Crystal	Symmetry	System	Method	Remark	Result
OH-terminated α-cristobalite SiO$_2$(101) bearing 4.9 single Si–OH groups per square nanometer	-	C atom (in C9H17HfN2O3; bonded to H and 2 C; C-C 1.34 to 1.48 Å) of the adsorbed product of the step O-Hf(C5H5)(NMe2)2* + O3 → O-Hf(NMe2)2(C5H5O3)* (earlier: HfCp(NMe2)3 binds at O-H and loses NMe2 as HNMe2), coverage 0.61 per nm²	r2SCAN on r2SCAN+rVV10 geometries	the product may have lower forms	ground-state partial charge on C from Bader analysis -0.11 e; QTAIM charge of C in the presence of the core hole, including the hole's charge -1.16 e; ΔN$_{Bader}$ of the adsorbate (core-hole state minus ground state, overestimates charge transfer) 0.08
layered hexagonal (held flat) AlN with B on 8.33% of the cation sites	-	clamped to the wurtzite phase's (0001) plane at -1% biaxial strain, one quasi-random Al44B4N48 cell	r2SCAN+rVV10	not checked against measurements	ΔE vs. wurtzite film 462.1 meV per formula unit
monoclinic HfO$_2$	No. 14	Cr substitutional on Hf, charge -2, spin 2, about C1 symmetry, nucleus: O with 2 Hf at 1.95 to 1.96 Å, 2.61 Å from the atom with the most spin	HSE06	-	l = 1 component of the spin population in the atom's PAW sphere 0.011 electrons
dissociation of adsorbed NH$_3$ into adsorbed NH$_2$ and H on Mo(321)	-	-	rev-vdW-DF2	-	length of the breaking N-H bond in the transition state 1.37 Å; absolute value of the transition-state imaginary frequency, frozen slab 1254 cm⁻¹; transition-state net Bader charge of the adsorbate -0.28 e; ZPE correction to the forward barrier -0.16 eV
InGaZnO$_4$ (amorphous)	-	O atom (neighbours Ga at 1.95 Å (which has 5 O), Zn at 2.06 Å (4 O), In at 2.12 Å (5 O), In at 2.29 Å (5 O); 1.58 Å from the defect) at an O vacancy (charge +2; the missing O was bonded to 1 In, 1 Ga and 2 Zn; nearest metals Ga at 2.0 Å, Zn at 2.1 Å, Zn at 2.2 Å, In at 2.4 Å and Ga at 3.5 Å), 1 eV broadening, energy scale calibrated to ZnO's measured peak	LAK with a full core hole on r2SCAN geometries	not checked against measurements; a learned potential made the glass	O K-edge σ$_{abs}$ at peak 1 of 5 1.21 Mb; oxygen K-edge photoabsorption cross section at peak 2 of 5 0.78 Mb; oxygen K-edge X-ray absorption cross section at peak 3 of 5 0.63 Mb; maximum cross-section of the 4th of 5 peaks in the O K-edge absorption spectrum 0.63 Mb; maximum cross-section of the 5th of 5 peaks in the O K-edge absorption spectrum 0.42 Mb
metal–ferroelectric–metal stack (P4mm BaTiO$_3$ (001) film, TiC (001) electrodes, short-circuited)	-	16 cation planes thick, ending in TiO2 below and BaO above, rock-salt TiC strained to fit the film, abrupt single-domain model, polarized toward the top interface, at the interface that the polarization points away from	r2SCAN+rVV10	not checked against measurements; the electrode is strained by up to 8.2%	interfacial O–Ti contact density (O in the film, Ti in the electrode) 12.7 per nm²; shortest contact distance between film O and electrode Ti atoms 2.07 Å; mean interfacial bond length between film O and electrode Ti 2.07 Å; interfacial Ti–C contact density (Ti in the film, C in the electrode) 6.4 per nm²; shortest contact distance between film Ti and electrode C atoms 2.19 Å; mean interfacial bond length between film Ti and electrode C 2.19 Å
removal of OH from gaseous VO(OH) to leave VO	-	-	ωB97M-V//ωB97X-D3(BJ)	not checked against measurements	dissociation energy at 0 K 4.56 eV
amorphous Al$_2$O$_3$ surface with an OH density of 7.2 nm⁻²	-	reaction [C2H5S]* + Mo(CO)6 → [C2H5S]Mo(CO)5* + CO at a full inhibitor layer of ethanethiol (bound by EtSH + OH* → C2H5S* + H2O; 4.5 per nm²), less one molecule per cell,, 1.11 nm² cell, gas at 10 Pa	transition-state theory on HSE06-D3(BJ)//r2SCAN+rVV10	not checked against measurements; one patch of a glass that a learned potential made; the slab has a lower form; with estimated vibrations	k$_B$ T² d ln k/dT for the reaction from the adsorbed state at 250 °C 1.30 eV; log10(k/s⁻¹) from the adsorbed state at 250 °C 0.1; log10 k$_r$ (reverse reaction, k$_r$ in s⁻¹) at 250 °C 5.7; log10 of the reaction probability per surface collision at 250 °C -10.2
aqueous cleavage of the B-O bond of B(OH)2-OSi(OH)3 (a cluster model of borosilicate glass) by acetic acid	-	3 further explicit waters, etchant at 1 mol/L, associative path	ωB97M-V/SMD//B3LYP-D4	this method missed its lab check	E$_{elec}$(PC) rel. to isolated reactants -23.2 kJ mol⁻¹
O-site N dopant in amorphous InGaZnO (In/Ga/Zn = 2/1/3)	-	at an O site originally bonded to Zn at 1.89 Å, In at 2.05 Å, In at 2.12 Å	HSE06	a learned potential made the glass; not checked against measurements, and a related check on crystals missed; a single hole may be bound too weakly; one site in one model	trap depth E$_c$ − E$_t$ (0/+) 0.42 eV; trap depth E$_c$ − E$_t$ (-/0) -0.05 eV; trap level E$_t$ − E$_v$ (0/+) 1.60 eV; trap level E$_t$ − E$_v$ (-/0) 2.07 eV
WO2Cl2	Pmc21	-	rev-vdW-DF2	has imaginary modes	d$_{min}$(Cl-O) 2.909 Å; d$_{min}$(Cl-W) 2.308 Å; closest O–O separation 2.699 Å; d$_{min}$(O-W) 1.769 Å
removal of one iodine atom from an isolated NiHI molecule to leave NiH	-	-	PBE0-D3(BJ)//ωB97X-D3(BJ)	not checked against measurements	dissociation energy at 0 K 2.34 eV
amorphous Si3N4 with 4.3 NH2 and 4.3 NH per nm²	-	surface Si atom (bonded to 4 N; 3.6 Å below the adsorbate-free surface's top heavy atom) beside intact adsorbed Hf(NMe2)4, coverage 0.86 per nm²	r2SCAN+rVV10	one small patch, and a learned potential made the glass; the surface is metastable, as it has a lower form; a bond of the surface opens	minimum Si–N bond length 1.73 Å; longest Si-N bond distance 1.77 Å
Si(100)-(2×1), with one F on each dimer atom	-	C atom (in CH3AlCl; bonded to 3 H and Al) of reacted AlMe2Cl (split into CH3AlClF (with F from the slab, on F) and CH3 (on Si)), coverage 0.85 per nm²	PBEsol ΔSCF on r2SCAN+rVV10 geometries	its lab check passed, but had no case like this; other products may be lower	C 1s binding energy (referenced to the vacuum level of the adsorbate-free surface, calibrated to one measured line) 289.83 eV
Ru(0001) (clean surface)	-	reaction Ru(tmm)(CO)3 → C7H5O3Ru* + H* (by C-H scission; Ru(tmm)(CO)3 = tricarbonyl(trimethylenemethane)ruthenium) at a full inhibitor layer of 3-hexyne (bound by hexyne → C6H9* + ½ H2; 3.2 per nm²), less one molecule per cell,, 1.57 nm² cell, gas at 10 Pa	transition-state theory on rev-vdW-DF2//r2SCAN+rVV10	not checked against measurements; with estimated vibrations	log10(k/s⁻¹) from the adsorbed state at 250 °C 1.2
greenockite (CdS)	-	Cl interstitial, with the pure elements as reservoirs	HSE06	a lower state may be missing; not checked against measurements	formation energy with the Fermi level at midgap 1.33 eV; lowest-formation-energy charge state at midgap 1 e; E$_{form}$ at the VBM (q = +1) 0.22 eV; E$_{form}$ at the VBM (q = -1) 2.47 eV
conversion of cyclo[CH$_2$CH$_2$CH$_2$CH$_2$CH$_2$]* to cyclo[CH$_2$CH$_2$CH$_2$CH$_2$CH]* + H* over RhSi(011) (MnP prototype, Si-terminated, axes b < a < c)	-	-	RPBE//rev-vdW-DF2	-	E$_{TS}$ relative to the gas-phase reactant 1.51 eV
3C-SiC	No. 216	Zn substitutional on C, with the pure elements as reservoirs	r2SCAN with HSE06 band edges	not converged with the cell's size; not checked against measurements	formation energy with the Fermi level at midgap 6.58 eV; lowest-formation-energy charge state at midgap 1 e
Cu2O(100) with 5.6 bridging OH per nm² (a model of copper's native oxide), carrying the product of O-H* + Ru(PhEt)(Et-chd) → O-Ru(PhEt)(Et-chd·H)*	-	reaction Ru(PhEt)(Et-chd·H)* + H2 → RuH(PhEt)* + Et-chd·H2, 1.43 nm² cell	HSE06-D3(BJ)//r2SCAN+rVV10	not checked against measurements; the gaseous product is hardly bound there; the path was followed in a higher electronic state	reaction energy to the adsorbed products, relative to the separated reactants -0.04 eV
bare (010) surface of NiSi (space group Pnma, b < a and b < c)	-	Cl atom (bonded to Si of the surface; one of 2 alike) of reacted SOCl2 (split into OS (on Ni and Si) and 2 × Cl (on Si)), coverage 0.89 per nm²	PBEsol ΔSCF on r2SCAN+rVV10 geometries	its lab check passed, but had no case like this; the thin slab distorts; the surface is metastable, as it has a lower form; other products may be lower	Cl 2p3/2 binding energy (referenced to the Fermi level, calibrated to one measured line) 198.46 eV
zinc- and zirconium-codoped wurtzite GaN, with 8.33% and 8.33% of cation sites occupied, respectively	-	stress-free, one quasi-random Ga40Zn4Zr4N48 cell	r2SCAN+rVV10	-	crystallographic density 6.051 g/cm³; effective polar phonon frequency normal to the c axis 535 cm⁻¹; effective polar phonon frequency along the c axis 466 cm⁻¹
gas-phase reaction MoHCp(CO)3 → MoCp(CO)3 + H	-	-	a collision-limit estimate on ωB97M(2)//PBE0-D3(BJ) with Lindemann falloff	not checked against measurements	log10(k$_{max}$ / s⁻¹) at 300 °C in 100 Pa N$_2$, with k$_{max}$ an upper bound on the rate constant -9.9
cubic NiAl	No. 221	Mo substitutional on Ni	r2SCAN	-	Bader charge on Mo -2.84 e; Mo magnetic moment 0.0 μ_B; relaxation volume 8.1 Å^3; d$_{min}$(Mo-Al) 2.54 Å; d$_{min}$(Mo-Ni) 2.90 Å
Ce-substituted Pca2₁ ZrO$_2$, 6.25% of cation sites	-	(111) film at +3% biaxial strain, one quasi-random Zr30Ce2O64 cell, uniform polarization reversal through the tetragonal structure	PBEsol	not checked against measurements; probably an upper bound; the tetragonal structure is distorted	ΔE$_{sw}$ (switching barrier) 8.8 meV per formula unit
dissociation of adsorbed SiCl$_2$ into adsorbed SiCl and Cl on Cu(111)	-	-	r2SCAN+rVV10//rev-vdW-DF2	the same calculation in rev-vdW-DF2 missed its lab check	E$_{TS}$ − E$_{IS}$, with the adsorbed reactant as initial state 0.26 eV; E$_{TS}$ relative to the gas-phase reactant -2.11 eV
gas-phase dissociation SeCl(SMe) → SeCl + SMe	-	-	r2SCAN-D4//ωB97X-D3(BJ)	not checked against measurements	dissociation energy at 0 K 2.46 eV
HfO$_2$:La (Pca2₁, 12.5% cation-site substitution, 3.12% of O sites vacant for charge balance)	-	(001) film at -2% biaxial strain, one quasi-random Hf28La4O62 cell	r2SCAN+rVV10	the polar phase is strongly distorted	average QTAIM atomic charge of La 2.14 e; average QTAIM atomic charge of Hf 2.71 e; average QTAIM atomic charge of O -1.36 e
removal of AsH$_3$ from gaseous TiF$_4$(AsH$_3$) to leave TiF$_4$	-	-	B2GP-PLYP-D3(BJ)//ωB97X-D3(BJ)	not checked against measurements	dissociation energy at 0 K 0.20 eV
amorphous InGaZnO_x (In/Ga/Zn molar ratio 4/1/1)	-	O atom (bonded to 2 In and 1 Ga; 3.97 Å from the defect) at interstitial H (charge -1; as a hydroxyl; nearest metals Zn at 2.5 Å, In at 2.8 Å, In at 2.8 Å, Ga at 3.0 Å and Ga at 3.1 Å)	HSE06 on r2SCAN geometries	such values missed their lab check; a learned potential made the glass; it may ionize in a larger cell; metals trap two of the electrons, and in HSE06 such forms are almost never as stable as charge +1	¹⁷O quadrupolar coupling constant C_Q 5.81 MHz
amorphous In-Ga oxide (In:Ga = 1:1)	-	In atom (bonded to 5 O at 2.03 to 2.27 Å), defect-free, quenched sample 2	r2SCAN	such values missed their lab check, which had only other elements; a learned potential made the glass; the sign means little, as η is near 1	nuclear quadrupole interaction constant C_Q(¹¹⁵In) 208 MHz; asymmetry parameter η of the electric field gradient tensor 0.99
dissociative electron attachment to gas-phase SnCl(OH)$_3$ forming OH⁻ and SnCl(OH)$_2$	-	-	ωB97M-V//ωB97X-D3(BJ)	not checked against measurements	thermochemical reaction threshold ΔE(0 K) 1.98 eV
O_i in amorphous Ga$_2$O$_3$	-	at a site where it rests at charge 0 as a peroxide ion, with O bonded to Ga at 1.89 Å, Ga at 2.02 Å, and O bonded to Ga at 1.88 Å, Ga at 2.05 Å	r2SCAN	a learned potential made the glass; not checked against measurements, and a related check on crystals missed; a single hole may be bound too weakly; one site in one model	trap depth E$_c$ − E$_t$ (-/0) 1.15 eV; trap depth E$_c$ − E$_t$ (2-/-) 1.82 eV; trap level E$_t$ − E$_v$ (-/0) 1.15 eV; trap level E$_t$ − E$_v$ (2-/-) 0.48 eV